Calculated properties

r²SCAN molecular dynamics gives the recoil ejection of Si from the surface of bare 4H-SiC(11-20) (single recoil event of 14.0 eV, Si knocked outward at 0° to the surface normal, starting 0.23 Å below the highest atom, 3 Si-C bonds to the substrate, 1.07 nm² supercell at 0 K) a max. Si restoring force of 4.98 eV/Å, a height gained by the silicon atom at the force maximum of 2.05 Å, an ejection angle from the surface normal as the Si clears the surface of 40 degrees, a kinetic energy of the outgoing silicon atom transverse to the surface normal as it comes free of 0.56 eV, a kinetic energy in the slab upon escape of the silicon atom of 0.98 eV and a maximum substrate atom displacement at the moment of Si escape of 0.72 Å.